Q: What does DFT (PBEsol) give for the (11-20) surface of magnesium mercury zinc telluride (MgHg3ZnTe5) (space group R3m) (6.8 Å film)?
A: The ionization potential is 5.08 eV.

Task: estimate the DFT-LDA result for the (11-20) surface of Li2Ba2SbBi (space group P-6m2) (7.4 Å film).
Answer: ionization potential 3.52 eV

Task: estimate the hybrid DFT (HSE06) result for the (11-20) surface of TlCaSbCl6 (space group P312) (14.0 Å film).
Answer: ionization potential 7.18 eV

Q: What does SCAN+rVV10 give for the (11-20) surface of Ga4AlN2P3 (space group R3m) (5.4 Å film)?
A: The ionization potential is 5.50 eV.

Task: estimate the hybrid DFT (HSE06) result for the (110) surface of lithium thallium mercury telluride (LiTlHgTe2) (space group C2/m) (8.6 Å film).
Answer: ionization potential 5.18 eV

Task: estimate the DFT (r2SCAN) result for the (010) surface of LuBiO4 (space group C2/c) (5.5 Å film).
Answer: ionization potential 7.18 eV

Q: What does N12 give for the (010) surface of Hg2ZnTe3 (space group Cc) (6.8 Å film)?
A: The ionization potential is 4.75 eV.

Task: estimate the hybrid DFT (HSE06) result for the (010) surface of Ga2Ge2O7 (space group C2/m) (4.3 Å film).
Answer: ionization potential 7.67 eV

Task: estimate the hybrid DFT (HSE06) result for the (010) surface of IrAsTe (space group Pca21) (6.2 Å film).
Answer: ionization potential 5.56 eV

Q: What does r2SCAN+D4 give for the (100) surface of perovskite LuGaO3 (space group Pnma) (5.5 Å film)?
A: The ionization potential is 6.07 eV.

Task: estimate the DFT (r2SCAN) result for the (110) surface of francium nickel chloride (Fr2NiCl6) (space group Fm-3m) (7.3 Å film).
Answer: ionization potential 6.93 eV

Q: What does HISS give for the (100) surface of GdCuOSe (space group P4/nmm) (5.8 Å film)?
A: The ionization potential is 4.09 eV.